Co1 Ga1 Ir1 Sc1 in F-43m, cubic was studied in BLYP, where its density of states within about 0.2 eV of the Fermi energy equals 0.275 states/eV per atom and its average band velocity magnitude at EF equals 3.157 10⁵ m/s.
Within r2SCAN+D3(BJ), neutral H at an interstitial site in Ir3 Sc5 in P6_3/mcm, hexagonal (Ir-rich case, periodic cell with 32 atoms) is found to have a formation enthalpy of -0.9 eV.
the Co1 P1 Te1(100) surface in Pmn2_1, orthorhombic (thickness t = 7.2 Å) was studied in r²SCAN, where its average distance from each atom to its closest neighbor equals 2.244 angstrom, its film thickness (nucleus to nucleus) equals 6.002 angstrom and its minimum interatomic distance equals 2.132 angstrom.
Si3 Te4 in C2/m, monoclinic was studied in HSE03, where its computed band-gap energy equals 0.0 eV.
Within HSE06, the Cd5 S1 Se1 Te3(010) surface in Cm, monoclinic (thickness t = 4.4 Å) is found to have a computed band-gap energy of 2.8 eV.
Within HSE06, the N4 Ti1 Zr3(100) surface in I4/mmm, tetragonal (thickness t = 9.0 Å) is found to have a density of states within about 0.2 eV of the Fermi energy of 0.338 states/eV per atom.
Within r²SCAN, Ta2NbRu4Co5 in Pm is found to have a density of states within about 0.4 eV of the Fermi energy of 0.964 states/eV per atom.
Within HSE06, a Na-on-Ca substitution (16-fold site) in Ca3 Pd1 Zn8 in C2/m, monoclinic (1/9 substitution) is found to have a ΔE_sub of 0.7 eV.
Within r2SCAN+D3(BJ), a 2D slab of Br1 Ca2 Fe1 O3 in P4/nmm, tetragonal (2 layers thick) (remark: not the ground state) is found to have an average distance from each atom to its closest neighbor of 2.188 angstrom, an out-of-plane distance between the outermost atoms of 26.71 angstrom and an average spacing between neighboring layers of 14.70 angstrom.
As1 Cl1 Se1 in P2_1/m, monoclinic was studied in r2SCAN+D3(BJ), where its harmonic average of the effective mass of holes over crystal directions equals 1.149 m0.
the Cs2 Te3(110) surface in Cmc2_1, orthorhombic (thickness t = 13.7 Å) was studied in PBEsol, where its EA equals 3.3 eV.
Within PBEsol, the Al2 As5 Ga3(100) surface in I-4m2, tetragonal (thickness t = 8.0 Å) is found to have an ionization potential of 5.1 eV.